When rhombohedral Al3InP4 (R3m) (-0.75% biaxial strain in the (10-10) plane) is calculated with WC, the effective mass of electrons is 0.33 m₀.
We ran GLLB-SC on rhombohedral Al2GaO6Sc (R3) (-2.25% biaxial strain in the (0001) plane) and found that its effective mass of electrons is 0.48 m₀.
We ran PW91 on CuAu-ordered AsGa2P (-4.5% biaxial strain in the (001) plane) (remark: doubtful) and found that its effective mass of electrons is 0.35 m₀.
We ran GGA-PBE on Ta3N5 (Cmcm) (-2.4% biaxial strain in the (001) plane) and found that its effective mass of electrons is 0.37 m₀.
We ran PBE+D3(BJ) on MoSeTe (R3m) and found that its effective mass of electrons is 0.49 m₀.
We ran RPBE on tetragonal LaLiO6Ti2 (I-42m) (at 3 GPa) (remark: doubtful) and found that its effective mass of electrons is 0.75 m₀.
We ran rSCAN on orthorhombic AlAs3Ga2 (Imm2) and found that its effective mass of electrons is 0.08 m₀.
When CsKAgBiBr6 (F-43m) (+0.75% biaxial strain in the (110) plane) is calculated with GGA-PBEsol (remark: doubtful), the effective mass of electrons is 0.28 m₀.